When Zr2Ir3Ni3 (No. 47) is calculated with MACE-MPA-0 (machine-learned potential), the bulk elastic modulus is 216 GPa.

When MgAsP (I212121) (1 + 1 superlattice) is calculated with MACE-MPA-0 (machine-learned potential), the bulk elastic modulus is 46 GPa.

When MgTaPtAu (P4/mmm) (2 + 2 superlattice) is calculated with MACE-MPA-0 (machine-learned potential), the bulk elastic modulus is 138 GPa.

We ran r2SCAN on rock-salt PbSe (Fm-3m) and found that its bulk elastic modulus is 52 GPa. Experimentally, PbSe (Fm-3m) has a bulk modulus of 50 GPa.

We ran PET-OMat-S (machine-learned potential) on ScZrP2 (No. 166) and found that its bulk elastic modulus is 114 GPa.

When BaCaZrPbO6 (No. 12) (superlattice, 2/2 stacking) is calculated with SevenNet-l3i5 (machine-learned potential), the bulk elastic modulus is 122 GPa.

When Ti2CuAl2 (No. 107) is calculated with EAM (force field) (remark: doubtful: it relaxed to a cell whose proportions differ from the given one's by over 8%), the bulk elastic modulus is 75 GPa.

When Al2S2Te (No. 109) is calculated with PET-OMat-S (machine-learned potential), the bulk elastic modulus is 25 GPa.

We ran PET-MAD-S 1.6 (machine-learned potential) on Y2Ag2SiGe (No. 187) (superlattice, 1/1 stacking) and found that its bulk elastic modulus is 83 GPa.

We ran PBEsol on Ir2PtNi (No. 119) and found that its bulk elastic modulus is 326 GPa.

When Pt4CoNi (No. 123) (superlattice, 1/1 stacking) is calculated with EAM (force field), the bulk elastic modulus is 244 GPa.

We ran PET-OMAD-S (machine-learned potential) on HfZrTi2Ge2 (No. 99) (superlattice, 1/1 stacking) and found that its bulk elastic modulus is 120 GPa.

When Ti3V3MoFe (No. 146) (superlattice, 1/1 stacking) is calculated with MACE-MPA-0 (machine-learned potential), the bulk elastic modulus is 116 GPa.

We ran PET-OMAD-S (machine-learned potential) on Zr2Ta2Pt4SiGe3 (No. 6) (superlattice, 1/1 stacking) and found that its bulk elastic modulus is 190 GPa.

When purple plague (AuAl2) (Fm-3m) is calculated with PBEsol, the bulk elastic modulus is 115 GPa.

When MoWFe6 (C2/m) (2 + 2 superlattice) is calculated with PET-OMat-S (machine-learned potential), the bulk elastic modulus is 184 GPa.

We ran PET-OMat-S (machine-learned potential) on LaZnAlGaGe (No. 99) (superlattice, 1/1 stacking) and found that its bulk elastic modulus is 67 GPa.

We ran r2SCAN on LaAlTe2 (No. 6) and found that its bulk elastic modulus is 50 GPa.

We ran LDA on LiCoIrSi (No. 216) (superlattice, 1/1 stacking) and found that its bulk elastic modulus is 231 GPa.

When MgAlY6C2 (No. 123) (superlattice, 1/1 stacking) is calculated with PBEsol, the bulk elastic modulus is 76 GPa.

We ran PET-OMat-S (machine-learned potential) on FeRuN4 (No. 18) (superlattice, 2/2 stacking) and found that its bulk elastic modulus is 275 GPa.

When RbZnAs (P63/mmc) is calculated with PBEsol, the bulk elastic modulus is 34 GPa.

When HfFeZn2Ag2 (Imm2) (1 + 1 superlattice) is calculated with PBEsol, the bulk elastic modulus is 133 GPa.

We ran PET-OMat-S (machine-learned potential) on TaMoCoRh (No. 47) and found that its bulk elastic modulus is 232 GPa.

When Pt2Ag (No. 164) is calculated with r2SCAN, the bulk elastic modulus is 208 GPa.

We ran MACE-MPA-0 (machine-learned potential) on Pt2Rh2CuAl3 (Pmmm) (1 + 1 superlattice) and found that its bulk elastic modulus is 191 GPa.

When Rb2MnBr2Cl2 (No. 35) (superlattice, 2/2 stacking) is calculated with PET-OMat-S (machine-learned potential) (remark: not the ground state), the bulk elastic modulus is 16 GPa.

We ran PET-MAD-S 1.6 (machine-learned potential) on Mo3Rh (No. 223) and found that its bulk elastic modulus is 206 GPa.

When Fe2Co4ZnSi (P4/mmm) (1 + 1 superlattice) is calculated with PBEsol, the bulk elastic modulus is 227 GPa.

We ran SevenNet-l3i5 (machine-learned potential) on Ag2InGaO4 (No. 10) (superlattice, 1/1 stacking) and found that its bulk elastic modulus is 118 GPa.

When Y3Sc3Zn2N2 (R-3m) (1 + 1 superlattice) is calculated with PET-MAD-S 1.6 (machine-learned potential), the bulk elastic modulus is 86 GPa.

When Cd3Zn3SeSTe4 (No. 6) (superlattice, 1/1 stacking) is calculated with PET-MAD-S 1.6 (machine-learned potential), the bulk elastic modulus is 45 GPa.